[PBEsol] lead zinc fluoride (PbZnF4) (Cmc2_1, #36): electron effective mass = 0.88 m_0
[PBE] PbCdSSe (P3m1, #156): electron effective mass = 0.24 m_0
[PBE] Sc2PbSe4 (Pnma), on the lattice of Sc2PbS4: electron effective mass = 0.54 m_0
[WC] thallium indium iodide (Tl2InI3) (Cmmm, #65): electron effective mass = 0.26 m_0
[PBE] lead hafnium fluoride (Pb3HfF10) (Pmmm, #47): electron effective mass = 0.46 m_0
[PBE] magnesium zinc oxide (MgZn4O5) (R3m, #160), biaxial ε∥ = +4.5%, (0001) plane: electron effective mass = 0.15 m_0
[PBE] sodium tantalum niobium oxide (Na2TaNbO6) (R3, #146), biaxial ε∥ = +1%, (0001) plane (remark: doubtful): electron effective mass = 3.01 m_0
[LAK] Sn2GeSi5 (Cm, #8) (remark: doubtful: the gap is so narrow that the bands may be inverted): electron effective mass = 0.29 m_0
[PBE+D3(BJ)] demicheleite-(Cl) (BiSCl) (Pnma), -0.5% biaxial strain in the (001) plane: electron effective mass = 0.74 m_0
[PBEsol] Li4TeSeO8 (Amm2, #38), biaxial ε∥ = +3%, (001) plane: electron effective mass = 0.71 m_0
[PBEsol] rhombohedral perovskite BiAlO3, under uniaxial strain of -2.4% in the [0001] direction: electron effective mass = 0.42 m_0
[PBEsol] monoclinic GaAlO3 (C2/m, #12), under uniaxial strain of +1.6% in the [100] direction: electron effective mass = 0.31 m_0
[SCAN] Sr2HfTiO6 (Pmm2), -3% biaxial strain in the (001) plane (remark: doubtful): electron effective mass = 1.62 m_0
[PBEsol+U] lead hafnium titanium selenide (Pb2HfTiSe6) (Pmm2, #25) (remark: doubtful: it relaxed to a cell whose proportions differ from the given one's by over 8%): electron effective mass = 0.45 m_0
[GFN1-xTB (tight binding)] W3MoSe8 (Pmm2), +0.8% uniaxial strain along [100]: electron effective mass = 0.72 m_0
[PBEsol] Ba3SnTi2O9 (Cmmm): electron effective mass = 2.25 m_0
[LDA] GeSi7 (R3m), +2% biaxial strain in the (0001) plane, other dimensions held: electron effective mass = 0.28 m_0
[PBE] gallium scandium nitride (GaScN2) (Cm, #8), cell parameters taken from GaAlN2 (remark: doubtful): electron effective mass = 0.81 m_0
[PBE] BSbO4 (I4_1/amd, #141): electron effective mass = 0.27 m_0
[WC] Rb4Br3Cl (Im-3m, #229): electron effective mass = 0.31 m_0
[LDA] hawleyite (cadmium(II) sulfide), pressure: 1 GPa: electron effective mass = 0.12 m_0 [expt.: CdS (wurtzite, zincblende) at ambient pressure: electron mass = 0.21 m_e (300 K)]
[PBE] Cd2SeS (P-4m2, #115), uniaxial ε_[100] = +2%, ε⊥ = 0: electron effective mass = 0.09 m_0
[PBE] thallium telluride (Tl2Te5) (I4/m, #87) (remark: doubtful): electron effective mass = 0.14 m_0
[PBEsol] LiC (Immm): electron effective mass = 0.57 m_0